DFT results

At the scalar-relativistic MP2 level, an isolated pair of neutral O and Pt atoms (lowest electronic state found, relative to the separate atoms) (remark: not checked against measurements; lacks spin-orbit coupling, which matters here) shows a pair potential V(r) at r = 0.8 Å of 158.8 eV, a pair potential V(r) at r = 0.9 Å of 91.28 eV, a pair potential V(r) at r = 1 Å of 51.86 eV, a pair potential V(r) at r = 1.1 Å of 27.94 eV, a pair potential V(r) at r = 1.2 Å of 13.30 eV and a pair potential V(r) at r = 1.3 Å of 4.526 eV.

At the detailed balance with unit sticking on r2SCAN+rVV10//rev-vdW-DF2 level, Al(N(CH3)2)(CH3)2 adsorbed on Al-terminated Al3Ta(110) (remark: the same calculation in rev-vdW-DF2 missed its lab check on binding energies; some starts fell apart, so it may be short-lived) shows a desorption rate constant at 200 °C, log10(k/s⁻¹) of -2.8, a desorption rate constant at 300 °C, log10(k/s⁻¹) of 1.1 and a desorption rate constant at 400 °C, log10(k/s⁻¹) of 3.8.

At the HSE06-D3(BJ) on r2SCAN+rVV10 geometries level, a bilayer of WSSe (Se-W-S from the bottom) on MoSSe (S-Mo-Se from the bottom) in AbA CaC stacking (anion positions in capital letters, lowest plane first, strained to remove the lattice mismatch) (remark: not checked against measurements) shows a potential step ΔV (upper minus lower vacuum) of 94.1 mV.

At the RPBE + defect scattering theory level, a copper self-interstitial in Al₃Cu₂ (#164) (remark: not checked against measurements) shows an orientationally averaged specific residual resistivity (dilute limit) of 3.39 μΩ cm per at.%.

At the r2SCAN+rVV10 level, the reaction C2H3O2* + H2O → AcOH + OH* at a full inhibitor layer of acetic acid (bound by AcOH → C2H3O2* + ½ H2; 5.6 per nm²) on bare TiN(100) (1.78 nm² cell) (remark: this method missed its lab check on layers' densities and losses) shows an energy of the adsorbed products relative to the separated reactants of 0.47 eV, an overall reaction energy, separated reactants to separated products of 1.49 eV and a desorption energy of the gaseous by-product of 1.02 eV.

At the r2SCAN+rVV10 level, an isolated slab with 8 metal-atom layers built from bulk P21/c HfO₂ in the (1̄01) orientation (relaxed in-plane lattice parameters, as-cut surface areas, clean surfaces) (remark: not checked against measurements; the k-mesh can miss a band edge) shows a mean IE of the two faces of 7.16 eV, a mean of the top- and bottom-surface EAs of 2.51 eV and a theoretical bandgap energy (counting any surface states) of 4.7 eV.

At the r2SCAN+rVV10 level, wurtzite AlN co-doped with Zn (25% of cation sites) and Hf (25% of cation sites) (unstressed, disorder represented by a single Al₂₄Zn₁₂Hf₁₂N₄₈ quasirandom cell) shows a unit-cell volume per cation site of 23.51 Å^3, a lattice parameter ratio c/a of 1.543 and an average internal cell parameter u, in units of c of 0.3924.

According to DD-PBE0 on r2SCAN geometries, Mo interstitial in a-Nb₂O₅ (charge state 0, averaged over cells) (remark: not checked against measurements; a learned potential made the glass) has an energy barrier to migrate 10 Å from the most stable site of 2.69 eV.

According to optB88-vdW//rev-vdW-DF2, the reaction Ru(tmm)(CO)3* + O* → Ru(CO)3* + CH2C(CH2)CH2O* on Ru(0001) (tmm: trimethylenemethane) (remark: this method puts whole depositions too far uphill) has a reaction energy at infinite separation of the adsorbed species of 0.17 eV.

At the DD-r2SCAN level, Cu on Ga's site next to interstitial H in zinc-blende GaAs (F-43m) (in its lowest form at each charge) shows an isotropic elastic dipole in charge state -1 with the Fermi level at the VBM (positive for lattice expansion) of 2.3 eV.

At the r2SCAN-D4/SMD//B3LYP-D4 with no outer waters and a literature proton hydration energy level, the loss of H⁺ from [La(HO₂)(H₂O)₇]²⁺ to form [La(HO₂)(OH)(H₂O)₆]⁺ in aqueous solution (ligand, in any protonation state: peroxide) (remark: the same calculation in ωB97M-V/SMD missed its lab check; the method's mean absolute error on like measurements is 4.0 log units) shows a pKa value at 25 °C of 12.7.

At the HSE06 level, V_N near the interfaces of Si₃N₄ on polar-terminated GaN (amorphous Si₃N₄ on GaN(0001) (Ga face), interface no. 1, 3.4 Å from the interface into the Si₃N₄, site with 3 Si nearest neighbours) (remark: one site in one model) shows a net spin moment of the cell at charge 0 of 1 Bohr magnetons, a d_min(Si–Si) across the vacancy, q = 0 of 2.71 Å and a maximum on-site spin moment from Hirshfeld partitioning, on Si, charge state 0 of 0.27 Bohr magnetons.